Computed values

When cubic IrAsTe (P213) is calculated with r2SCAN, the Hill shear modulus is 102.4 GPa, the Hill Young's modulus EH is 251.0 GPa, the stiffness matrix element C11 is 327.2 GPa, the stiffness matrix element C12 is 65.53 GPa and the stiffness matrix element C44 is 86.81 GPa.
When SnO2 (Pbca) is calculated with r2SCAN, the theoretical density is 6.606 g cm⁻³, the mean distance to the closest neighbouring atom is 2.045 Å, the lattice constant a is 5.482 Å, the unit cell dimension b is 9.632 Å, the lattice parameter c is 5.739 Å and the mean bond length between the Sn site and its 6 nearest neighbours is 2.064 Å. In experiments on SnO2 (tetragonal, hexagonal or orthorhombic), the density is 6.95 g/cm³.
We ran rVV10 on ZrPtSe2Te2 (P3m1) (-0.75% uniaxial strain along [11-20]) and found that its cell volume per atom is 26 Å³/atom.
When orthorhombic Cs2NaLiZn2Se4 (C222) is calculated with optB88-vdW, the formation enthalpy is -1.1 eV per atom.
When monoclinic BeCdZnS3 (Cm) is calculated with r2SCAN, the εs is 9.
We ran r2SCAN on Rb4Na2PAs (P-6m2) (on the lattice of K4Na2PAs) and found that its mean distance to the closest neighbouring atom is 3.235 Å and its mean bond length between the Rb site and its 11 nearest neighbours is 3.495 Å.
We ran PBEsol+DMFT on hexagonal Mn3Ge (P63/mmc) and found that its largest lasting magnetic moment of any d shell in the paramagnetic regime is 3.079 μB and its max. instantaneous d moment is 3.366 μB.
We ran mTASK on tetragonal Hf4TaW3Si4 (I-42m) ((001)-plane biaxial strain: -0.75%) and found that its density of states N(E) averaged over approximately EF ± 0.4 eV is 0.392 states/eV per atom.
When InAuNiSn (P3m1) (-0.75% biaxial strain in the (11-20) plane) is calculated with PBEsol (remark: doubtful), the strain energy per atom is 0.895 meV atom⁻¹.
When Y4GaAs5 (Imm2) is calculated with r2SCAN, the CBM effective mass is 0.50 m_e.
When tetragonal SrAl2Te4 (P4/nbm) ((110)-plane biaxial strain: -3%) is calculated with LDA, the strain energy per atom is 14.69 meV atom⁻¹ and the direction-averaged in-plane stress σip (positive for tension) is -2.514 GPa.
We ran PBEsol+U on SrZn2O3 (Immm) and found that its mean high-frequency relative permittivity is 4.400 and its long-wavelength index of refraction (isotropic average) is 2.098.
When cubic Ir7Sn (Fm-3m) is calculated with PBEsol (remark: without LO-TO splitting), the highest optical phonon frequency at Γ is 224 cm^-1.
When monoclinic TeBr3 (Cm) (under 1 GPa pressure) is calculated with PET-OMat-S+D3(BJ) (machine-learned potential), the cell volume per atom is 31 Å³/atom.
When CrB-type HfAl is calculated with r2SCAN, the density of states N(E) averaged over approximately EF ± 0.2 eV is 0.517 states/eV per atom and the Fermi velocity averaged over the Fermi surface is 5.293 10⁵ m/s.
When orthorhombic MgHg3Te4 (Amm2) (fixed CdHg3Te4 cell) is calculated with r2SCAN, the mean distance to the closest neighbouring atom is 2.835 Å and the mean bond length between the Mg site and its 4 nearest neighbours is 2.818 Å.